With LDA, we obtain for a sheet of MoTe2 a valence band maximum below the vacuum level of 5.15 eV.

Calculations on S2SeSn2Te (No. 156) with PBE+D3(BJ) yield an average volume per atom of 25.2 A^3/atom.

Calculations on InN4ScY2 (No. 166) (1 + 1 superlattice) with LDA yield a density of 6.417 g/cc, an average nearest-neighbour interatomic distance of 2.317 angstrom, a lattice parameter along the a axis of 3.327 angstrom, a length of lattice vector c of 31.88 angstrom, an average bond length from Sc to its 6 closest atoms of 2.291 angstrom and an average bond length from In to its 6 closest atoms of 2.327 angstrom.

With PBEsol, we obtain for vacancy-ordered double perovskite cesium hexabromostannate(IV) (No. 225) (remark: doubtful) a hole effective mass (harmonic mean over directions) of 1.123 mₑ.

With LDA, we obtain for Ag2InTe4Y (No. 82) (1 + 1 superlattice) a density of 5.871 g/cc, an average nearest-neighbour interatomic distance of 2.745 angstrom, a lattice parameter along the a axis of 6.356 angstrom, a length of lattice vector c of 13.02 angstrom, an average bond length from In to its 4 closest atoms of 2.770 angstrom and an average bond length from Y to its 4 closest atoms of 2.904 angstrom.

With HSE06, we obtain for Hg2MgSe2Te2Zn (No. 25) (1 + 1 superlattice) a computed E_g of 0.83 eV.

Calculations on CInMn3 (No. 221) with LDA yield a total magnetic moment per atom of 0.78 μ_B/atom.

With LDA, we obtain for Mo2SSe2Te (No. 160) (1 + 1 superlattice) a hole effective mass (harmonic mean over directions) of 0.969 mₑ, a G_H of 37.09 GPa, a modulus of elasticity (Hill average) of 90.51 GPa, a C11 of 191.8 GPa, a C12 of 47.46 GPa and a C13 of 17.81 GPa.

With rev-vdW-DF2, we obtain for a freestanding sheet of MoSSe a computed E_g of 1.63 eV.

With PBE+D3(BJ), we obtain for MoReS2TeSe (Pm) (2 + 2 superlattice) a density of 8.033 g/cc, an average nearest-neighbour interatomic distance of 2.461 angstrom, a lattice parameter along the a axis of 5.648 angstrom, a length of lattice vector b of 3.225 angstrom, a length of lattice vector c of 25.17 angstrom and a β (conventional cell) of 94.18 °.

Calculations on Al3As4Ga3P2 (No. 31) (2 + 2 superlattice) with MACE-MPA-0 (machine-learned potential) yield an incompressibility of 79 GPa.

With r²SCAN+D3(BJ), we obtain for a freestanding sheet of ordered AlTe0.5Se0.5 (two layers, turned 180°, Se over a hollow) (remark: doubtful) a valence band maximum below the vacuum level of 5.34 eV.

Calculations on AuPdSn8 (No. 21) with PBE yield a DOS within ~0.4 eV of E_F of 0.414 states/eV per atom.

With PBEsol, we obtain for CeCu2SiGe (I4mm) a total magnetic moment per atom of 0.08 μ_B/atom.

Calculations on Ni4SiGe3 (Pm) with vdW-DF-cx yield an average volume per atom of 13.2 A^3/atom.

Calculations on Al4Cu2NiRh (No. 25) with r2SCAN yield a DOS within ~0.4 eV of E_F of 0.302 states/eV per atom.